Computed values

compound; space group; theory; elastic stiffness constant C44 [GPa]; Hill-averaged Poisson ratio; vL (polycrystal) [km/s]; polycrystalline shear wave velocity [km/s]; Debye temperature (elastic) [K]
CaBaPBr; No. 166; SevenNet-0 (machine-learned potential); 17.43; 0.312; 3.393; 1.774; 181.9
Zn4MgSTe4; No. 119; SevenNet-l3i5 (machine-learned potential); 27.75; 0.315; 3.893; 2.024; 220.8